YSi (space group Cmcm), disorder due to antisite defects, long-range atomic order 0.75, ordered limit 1, random limit 0
functional: DFT-PBEsol
remark: the lattice partly rebuilt itself on relaxing; a cell changed shape, which a film might not allow
smallest nearest-neighbour separation between silicon atoms: 2.26 Å
shortest Si–Y distance: 2.57 Å
smallest nearest-neighbour separation between yttrium atoms: 2.81 Å